First-principles data

formula	symmetry	theory	result
Ca2GeAs2	Cmc2_1	r2SCAN shifted to the HSE06 gap	refractive index n along [100] at λ = 589 nm 3.77; refractive index at 589 nm for light polarized along b 3.63; refractive index for 589 nm light polarised parallel to the c-axis 4.02
Tl2ZnBr8	C2/m	r2SCAN+rVV10 shifted to the HSE06 gap	refractive index at 589 nm for light polarized along b 2.14; refractive index at 589 nm in a direction 32° from the a axis 2.31; refractive index n for 589 nm light polarised at 32° to the c axis 2.35